Computed values

An O atom (bonded to 1 H at 1.02 Å and 1 Si at 1.58 Å with an angle of 109°; bonded to the added H; 1.3 Å into the amorphous SiO2 from the interface at the C face (000-1) of 4H-SiC) at interstitial H (charge -1; 0.5 Å into the amorphous SiO2 from the interface at the C face (000-1) of 4H-SiC) in a stack of nitrided SiO2 layer on the basal faces of 4H-SiC was studied in HSE06 ΔSCF (remark: atoms' shifts narrowly missed their lab check; one small model of the interface; its carriers may lie in a trap of the stack's own; the H stays a proton, with its electrons on the stack's own atoms), where its E_B(O 1s, with defect) − E_B(O 1s, same atom without defect) equals -2.07 eV. Within HSE06 ΔSCF on r²SCAN geometries, an O atom (neighbours Ga at 1.80 Å (which has 4 O), Ga at 2.03 Å (3 O), In at 2.11 Å (5 O); 3.17 Å from the defect) at an O vacancy (charge 0; the missing O was bonded to 1 In and 3 Ga; nearest metals Ga at 1.5 Å, Ga at 2.0 Å, Ga at 2.4 Å, In at 2.5 Å and Ga at 3.2 Å) in amorphous In-Ga-Zn-O (In:Ga:Zn = 1:4:1) (remark: not checked against measurements; a learned potential made the glass) is found to have an O 1s core-level shift (CLS) from the mean O binding energy in the pristine film of -0.29 eV. An O atom (in a molecule with no bond to the surface; bonded to C and Si; one of 3 alike) of intact adsorbed Si(nPr)(OMe)3 on Si3N4(0001) (β phase, NH2: 6.0 nm⁻², NH: 6.0 nm⁻²) (surface concentration Γ = 0.67 nm⁻²) was studied in HSE06 ΔSCF on r²SCAN+rVV10 geometries (remark: not checked against measurements), where its core-level O 1s binding-energy shift (relative to O bonded to C and Si in gaseous Si(nPr)(OMe)3) equals -0.39 eV. Within PBEsol ΔSCF on r²SCAN+rVV10 geometries, an O atom (bonded to C and Si, and to Hf of the surface; one of 3 alike) of intact adsorbed Si(OEt)4 on clean monoclinic HfO2(-111) slab (surface concentration Γ = 0.76 nm⁻²) (remark: not checked against measurements) is found to have a ΔBE(O 1s) vs. O bonded to C and Si in TEOS(g) of 0.23 eV. An O atom (bonded to 1 Si at 1.65 Å and 2 Ga at 1.98 to 2.00 Å; 3.0 Å from the defect's centre; 0.6 Å into the amorphous SiO2 from the interface at the Ga face (0001) of GaN) at an N vacancy with added O (charge +1; 1.3 Å into the GaN from the interface at the Ga face (0001) of GaN) in a stack of SiO2/GaN (polar faces) was studied in r²SCAN ΔSCF on HSE06 geometries (remark: atoms' shifts narrowly missed their lab check; one small model of the interface), where its E_B(O 1s, with defect) − E_B(O 1s, same atom without defect) equals 0.76 eV. Within LAK ΔSCF on r²SCAN geometries, an O atom (of a hydroxyl; neighbours Ga at 1.88 Å (which has 4 O), In at 2.22 Å (5 O); H at 0.978 Å; 0.98 Å from the defect) at interstitial H (charge +1; as a hydroxyl; nearest metals Ga at 2.3 Å, Zn at 2.5 Å, In at 2.6 Å, Ga at 3.0 Å and In at 3.2 Å) in amorphous In-Ga-Zn oxide (In:Ga:Zn = 2:3:1) (remark: a learned potential made the glass; without the cell's charged background, about 0.2 eV higher per unit of positive charge) is found to have an O 1s core-level shift (CLS) from the mean O binding energy in the pristine film of 1.90 eV. Within HSE06 ΔSCF, an O atom (bonded to 2 Si at 1.66 to 1.67 Å with an angle of 164°; 2.7 Å from the defect's centre; 2.8 Å into the amorphous SiO2 from the Si0.75Ge0.25/SiO2 interface at the channel's lower face) at interstitial H (charge +1; 2.8 Å into the amorphous SiO2 from the SiO2/HfO2 interface nearest the channel's lower face) in a stack of HfO2/SiO2 bilayer on (001)-oriented Si0.75Ge0.25 epitaxially strained to the Si lattice (remark: atoms' shifts narrowly missed their lab check; one small model of the interface; the alloy is an ordered stand-in) is found to have an E_B(O 1s, with defect) − E_B(O 1s, same atom without defect) of 0.44 eV. Within PBEsol ΔSCF on r²SCAN geometries, Ca on Al's site next to La on Al's site in α-Al2O3 (space group R-3c) (charge -1, atom: O with 2 Al at 1.78 to 1.89 Å, 1 La at 2.12 Å and 1 Ca at 2.24 Å, 2.1 Å from the defect) (remark: such values missed their lab check) is found to have an O 1s XPS chemical shift relative to the defect-free host of -1.55 eV. Within PBEsol ΔSCF on HSE06+D3(BJ) geometries, an O atom (bonded to 2 Al at 1.74 to 1.84 Å with an angle of 106°; 0.0 Å from the defect's centre; 1.4 Å into the amorphous Al2O3 from the interface) at an O dangling bond (backed by one Al) (charge -1; 1.4 Å into the amorphous Al2O3 from the interface) in a stack of amorphous Al2O3 on monolayer WSe2 (remark: atoms' shifts narrowly missed their lab check; one small model of the interface; includes a wider rearrangement of the stack; a bond of the stack has broken) is found to have an E_B(O 1s, with defect) − E_B(O 1s, same atom without defect) of -1.88 eV, an O 1s initial-state shift referenced to the same atom without the defect of -1.29 eV and a final-state term of ΔE_B(O 1s) relative to the same atom in the defect-free model of -0.59 eV. An O atom (bonded to 3 Hf at 2.03 to 2.24 Å; 2.5 Å from the defect's centre; 3.3 Å into the amorphous HfO2 from the interface) at an O vacancy (charge 0; 1.9 Å into the amorphous HfO2 from the interface) in a stack of amorphous HfO2 on amorphous InGaZnO4 was studied in HSE06 ΔSCF (remark: atoms' shifts narrowly missed their lab check; one small model of the interface; includes a wider rearrangement of the stack; atoms move off their sites; the carrier is trapped on other atoms nearby), where its E_B(O 1s, with defect) − E_B(O 1s, same atom without defect) equals 0.37 eV. Within HSE06 ΔSCF on r²SCAN+rVV10 geometries, an O atom (in OH; bonded to H, and to 2 Si of the surface) of reacted H2O2 (split into 2 × OH (on Si)) on Cl-terminated Si0.5Ge0.5(100)-(2×1) (one Cl per dimer atom) (surface concentration Γ = 0.82 nm⁻²) (remark: not checked against measurements; one random arrangement of the alloy; other products may be lower) is found to have an O 1s binding energy shift relative to the O atom bonded to H and O in gas-phase H2O2 of -2.43 eV. Within r²SCAN ΔSCF on HSE06+D3(BJ) geometries, an O atom (bonded to 3 Al at 1.81 to 1.92 Å; 2.6 Å from the defect's centre; 3.2 Å into the amorphous Al2O3 from the interface) at an O dangling bond (backed by two Al) with F in place of the O (charge 0; 2.0 Å into the amorphous Al2O3 from the interface) in a stack of amorphous Al2O3 film on a monolayer of MoS2 (remark: atoms' shifts narrowly missed their lab check; one small model of the interface) is found to have a ΔBE(O 1s) vs. the interior mean of defect-free amorphous Al2O3 of -0.90 eV. An O atom (neighbours In at 2.17 Å (which has 6 O), In at 2.19 Å (6 O), In at 2.35 Å (6 O), In at 2.40 Å (5 O); 3.86 Å from the defect) at an O vacancy (charge 0; the missing O was bonded to 4 In; nearest metals In at 1.8 Å, In at 2.0 Å, In at 2.4 Å, In at 2.7 Å and In at 3.6 Å) in amorphous In-Ga-Zn-O (In:Ga:Zn = 4:1:1) was studied in LAK ΔSCF on r²SCAN geometries (remark: not checked against measurements; a learned potential made the glass; it may ionize in a larger cell), where its O 1s core-level shift (CLS) from the mean O binding energy in the pristine film equals -0.40 eV. An O atom (of a hydroxyl; neighbours In at 2.12 Å (which has 5 O), In at 2.19 Å (6 O); H at 0.988 Å; 0.99 Å from the defect) at interstitial H (charge +1; as a hydroxyl; nearest metals In at 2.5 Å, In at 2.6 Å, In at 2.7 Å, In at 2.8 Å and In at 3.0 Å) in amorphous In2O3 was studied in r²SCAN ΔSCF (remark: a learned potential made the glass; without the cell's charged background, about 0.2 eV higher per unit of positive charge), where its O 1s core-level shift (CLS) from the mean O binding energy in the pristine film equals 1.37 eV. The (Nb(Zr) + Va(Zr)) complex in baddeleyite (zirconium(IV) oxide) (charge -3, atom: O with 2 Zr at 1.93 to 2.02 Å, 2.1 Å from the defect) was studied in HSE06 ΔSCF on r²SCAN geometries (remark: such values missed their lab check), where its O 1s core-level shift relative to the same site in the perfect crystal equals -1.42 eV and its O 1s XPS chemical shift vs. the mean of all oxygen sites in the defect-free crystal equals -1.67 eV. Within r²SCAN ΔSCF on r²SCAN+rVV10 geometries, an O atom (bonded to H and C, and to 2 Ta of the surface) of intact adsorbed acetic acid on bare Ta(110) (coverage 0.81 per nm²) (remark: not checked against measurements; at best metastable, as a reacted form is lower) is found to have an O 1s CLS with the bare substrate's work function added, vs. gaseous AcOH (O site bonded to H and C) of -1.07 eV, an initial-state part of the O 1s shift (relative to O bonded to H and C in gaseous AcOH, after adding the adsorbate-free surface's work function) of 2.51 eV and a final-state (screening) part of the O 1s shift (relative to O bonded to H and C in gaseous AcOH, after adding the adsorbate-free surface's work function) of -3.58 eV. Within HSE06 ΔSCF on r²SCAN+rVV10 geometries, an O atom (in C6H17N2OZr; bonded to H and Zr, and to La of the surface; accepting an H bond from O) of the adsorbed product of the step O-Zr(NEtMe)3* + H2O → O-Zr(NEtMe)2(OH)* + HNEtMe (earlier: Zr(NEtMe)4 binds at O-H and loses NEtMe as HNEtMe) on hexagonal La2O3(0001) hydroxylated to 10.0 OH groups/nm² (surface concentration Γ = 0.83 nm⁻²) (remark: not checked against measurements; one of several forms of this termination; the surface is metastable, as it has a lower form; the product may have lower forms; a little less sure, as it converged slowly) is found to have an oxygen 1s core-electron binding energy shift (ΔCEBE) from O bonded to 2 H in gaseous H2O of -4.87 eV. An O atom (bonded to 1 Al at 1.80 Å, 1 Ga at 1.90 Å and 2 Zn at 2.01 to 2.19 Å; 2.6 Å from the defect's centre; 0.4 Å into the amorphous Al2O3 from the interface) at an O vacancy with added N (charge +2; spin moment 1 μB; 0.6 Å into the amorphous InGaZn4O7 from the interface) in a stack of Al2O3 on InGaZn4O7 (both amorphous) was studied in HSE06 ΔSCF (remark: atoms' shifts narrowly missed their lab check; one small model of the interface; the mean of any spin-split line; includes a wider rearrangement of the stack), where its ΔBE(O 1s) vs. the interior mean of defect-free amorphous Al2O3 equals 0.59 eV. An O atom (neighbours Ga at 2.04 Å (which has 5 O), In at 2.14 Å (5 O), Zn at 2.18 Å (4 O), In at 2.29 Å (6 O); 2.96 Å from the defect) at an O vacancy (charge +2; the missing O was bonded to 4 In; nearest metals In at 2.2 Å, In at 2.6 Å, In at 2.7 Å, In at 3.1 Å and In at 3.6 Å) in amorphous In-Ga-Zn oxide (In:Ga:Zn = 3:1:1) was studied in r²SCAN ΔSCF (remark: not checked against measurements; a learned potential made the glass; without the cell's charged background, about 0.2 eV higher per unit of positive charge), where its O 1s core-level shift (CLS) from the mean O binding energy in the pristine film equals 0.43 eV. Within r²SCAN ΔSCF on HSE06 geometries, an O atom (bonded to 2 Ga at 1.89 to 1.96 Å, 1 In at 2.14 Å and 1 Zn at 2.22 Å; 3.6 Å from the defect's centre; 2.6 Å into the amorphous InGa3Zn2O8 from the interface) at an O vacancy with 2 N in place of 2 O beside it (charge +6; 0.5 Å into the amorphous InGa3Zn2O8 from the interface) in a stack of amorphous HfO2 on amorphous InGa3Zn2O8 (remark: atoms' shifts narrowly missed their lab check; one small model of the interface; includes a wider rearrangement of the stack; an unsure alignment; atoms move off their sites; the defect has rebonded away from its first site) is found to have an E_B(O 1s, with defect) − E_B(O 1s, same atom without defect) of 1.74 eV. Within r²SCAN ΔSCF on HSE06 geometries, an O atom (bonded to 3 Al at 1.80 to 2.06 Å; 5.1 Å from the defect's centre; 3.2 Å into the amorphous Al2O3 from the interface) at an O vacancy (charge 0; 1.2 Å into the amorphous Al2O3 from the interface) in a stack of Al2O3 on InGa3Zn2O8 (both amorphous) (remark: atoms' shifts narrowly missed their lab check; one small model of the interface; includes a wider rearrangement of the stack; atoms move off their sites) is found to have a ΔBE(O 1s) vs. the interior mean of defect-free amorphous Al2O3 of -0.02 eV. Within r²SCAN ΔSCF on r²SCAN+rVV10 geometries, an O atom (in C5HF6O2; bonded to C, and to Zn of the surface) of reacted hexafluoroacetylacetone (enol) (split into C5HF6O2 (on Zn) and H (on O)) on hydroxylated hexagonal (wurtzite) ZnO(10-10) with terminal OH at 3.0, bridging OH at 3.0 and H2O at 3.0 per nm² (surface concentration Γ = 0.75 nm⁻²) (remark: not checked against measurements; other products may be lower) is found to have an O 1s chemical shift relative to O bonded to C in gas-phase Hhfac of -2.27 eV, an initial-state part of the O 1s shift (relative to O bonded to C in gaseous Hhfac) of -0.84 eV and a screening contribution to the O 1s CLS vs. O bonded to C in gas-phase hfacH of -1.43 eV. An O atom (bonded to 3 Al at 1.77 to 2.11 Å; 2.1 Å from the defect's centre; 3.4 Å into the amorphous Al2O3 from the electrode's outer plane) at an O vacancy (2.0 Å into the amorphous Al2O3 from the electrode's outer plane) in a stack of amorphous Al2O3 sandwiched between TaN(001) electrodes with 4.8 additional O atoms/nm² was studied in LAK ΔSCF on r²SCAN geometries (remark: atoms' shifts narrowly missed their lab check; one small model of the interface; the stack has a lower, rebuilt form; includes a wider rearrangement of the stack; the shift's zero is unsure by a few tenths of an eV), where its O 1s core-level shift relative to the mean binding energy 3 to 5.5 Å from the metal in defect-free amorphous Al2O3 equals 0.00 eV. Within r²SCAN ΔSCF, an O atom (neighbours Ga at 1.84 Å (which has 4 O), Zn at 1.99 Å (5 O), Zn at 1.99 Å (4 O), Zn at 2.11 Å (5 O)) in amorphous oxide of Ga and Zn in the atomic ratio 1:5 (defect-free, melt-quenched sample 3) (remark: not checked against measurements; a learned potential made the glass) is found to have an O 1s core-level shift (CLS) from the mean O binding energy in the pristine film of 0.24 eV. Within r²SCAN ΔSCF, the O atom (of those within 4 Å) whose 1s level changes most at an O vacancy (charge +2) in amorphous In-Ga-Zn-O (In:Ga:Zn = 4:2:3) (remark: not checked against measurements; a learned potential made the glass; without the cell's charged background, about 0.2 eV higher per unit of positive charge; some sites aren't minima in HSE06; some sites include a lasting rearrangement of the glass) is found to have an O 1s ⟨ΔE_b⟩ over 24 sites (zero at the mean O binding energy of the film without defects) of 0.43 eV, a ΔBE(O 1s) relative to the O mean in the defect-free film (min of 24 sites) of -0.97 eV, an O 1s BE shift vs. the defect-free film's O mean (highest of 24 sites) of 1.48 eV, a site-averaged O 1s CLS in 2 In + 1 Ga + 1 Zn coordination (5 sites, site BE minus mean O BE in the defect-free film) of 0.67 eV and an average O 1s binding energy shift of the 3 O atoms coordinated by 3 In, with respect to the O average in the defect-free film of -0.03 eV. Within HSE06 ΔSCF on r²SCAN geometries, the (S(O) + Ga(i)) complex in monoclinic gallium sesquioxide (charge +3, on the Ga site with 4 O at 1.84 to 1.87 Å and the O site with 3 Ga at 1.84 to 1.94 Å, atom: O with 4 Ga at 1.90 to 2.15 Å, 1.9 Å from the defect) (remark: such values missed their lab check) is found to have an O 1s core-level shift relative to the same site in the perfect crystal of 1.87 eV and an O 1s XPS chemical shift vs. the mean of all oxygen sites in the defect-free crystal of 1.64 eV. Within r²SCAN ΔSCF, an O atom (neighbours Ga at 1.86 Å (which has 4 O), Ga at 1.89 Å (4 O), Zn at 1.99 Å (4 O); 2.47 Å from the defect) at an O vacancy (charge +2; the missing O was bonded to 2 Ga and 1 Zn; nearest metals Zn at 2.1 Å, Ga at 2.4 Å, Ga at 2.6 Å, Ga at 2.9 Å and Ga at 3.2 Å) in amorphous oxide of Ga and Zn in the atomic ratio 5:1 (remark: not checked against measurements; a learned potential made the glass; without the cell's charged background, about 0.2 eV higher per unit of positive charge) is found to have an O 1s core-level shift (CLS) from the mean O binding energy in the pristine film of 0.45 eV. Within PBEsol ΔSCF on HSE06 geometries, an O atom (bonded to 2 Si at 1.60 to 1.66 Å with an angle of 136°; 3.4 Å from the defect's centre; 0.6 Å into the Si from the interface) at a Si dangling bond (backed by three Si, a model of the Pb1 centre) with As in place of the Si (charge 0; 0.5 Å into the Si from the interface) in a stack of SiO2 film on the Si(001) substrate (remark: atoms' shifts narrowly missed their lab check; one small model of the interface) is found to have an E_B(O 1s, with defect) − E_B(O 1s, same atom without defect) of 0.05 eV, an O 1s initial-state shift referenced to the same atom without the defect of 0.05 eV and a final-state term of ΔE_B(O 1s) relative to the same atom in the defect-free model of 0.00 eV. O on P's site next to Sn on In's site in zinc-blende InP (space group F-43m) (charge 0, atom: O with 3 In at 2.17 Å, part of the defect) was studied in HSE06 ΔSCF on r²SCAN geometries (remark: such values missed their lab check; one k-point can split like atoms by about 0.3 eV), where its O 1s binding energy minus that of oxygen substituting for phosphorus in charge state +1 equals -1.12 eV. Within LAK ΔSCF on r²SCAN geometries, an O atom (neighbours Ga at 1.90 Å (which has 4 O), Zn at 2.02 Å (4 O), In at 2.13 Å (5 O), In at 2.32 Å (5 O); 1.67 Å from the defect) at an O vacancy (charge +2; the missing O was bonded to 2 In, 1 Ga and 1 Zn; nearest metals Ga at 1.6 Å, Zn at 2.1 Å, In at 2.6 Å, In at 2.8 Å and Zn at 3.4 Å) in amorphous In-Ga-Zn-O (In:Ga:Zn = 2:1:2) (remark: not checked against measurements; a learned potential made the glass; without the cell's charged background, about 0.2 eV higher per unit of positive charge) is found to have an O 1s core-level shift (CLS) from the mean O binding energy in the pristine film of 0.46 eV. Within r²SCAN ΔSCF on HSE06 geometries, an O atom (bonded to 1 H at 0.97 Å, 1 Si at 1.70 Å and 1 Zr at 2.22 Å; bonded to the added H; 2.3 Å into the amorphous SiO2 from the SiO2/Hf0.5Zr0.5O2 interface nearest the channel's lower face) at interstitial H (charge +1; 2.8 Å into the amorphous SiO2 from the SiO2/Hf0.5Zr0.5O2 interface nearest the channel's lower face) in a stack of (001) silicon with Hf0.5Zr0.5O2 over an interlayer of SiO2 (remark: atoms' shifts narrowly missed their lab check; one small model of the interface) is found to have an E_B(O 1s, with defect) − E_B(O 1s, same atom without defect) of 2.95 eV. An O atom (bonded to 2 Hf at 1.92 to 1.95 Å with an angle of 131°; 5.0 Å from the defect's centre; 0.2 Å into the monoclinic HfO2 from the interface) at interstitial H (charge -1; 1.5 Å into the amorphous SiO2 from the interface) in a stack of monoclinic HfO2(001) on amorphous SiO2 was studied in HSE06 ΔSCF (remark: atoms' shifts narrowly missed their lab check; one small model of the interface; atoms move off their sites), where its E_B(O 1s, with defect) − E_B(O 1s, same atom without defect) equals -1.86 eV.